Simulation summary

Compound  System  Method  Remark  Grafting energy per molecule from the vapour onto the ungrafted surface (favourable when negative) [eV]
uncoated rutile-phase TiO2(110)  ordered monolayer of the amine C12H27N (R-NH2 → RNH2*, R = dodecyl), 5.23 molecules per nm², 2 per cell  BEEF-vdW on rev-vdW-DF2 geometries  not checked against measurements; sensitive to the slab's thickness; not every molecule is bonded to the surface  -1.47